Mg2Cd3Se2Te3 (Cm) was studied in DFT (PBEsol), where its average volume per atom equals 30.9 Å³/atom.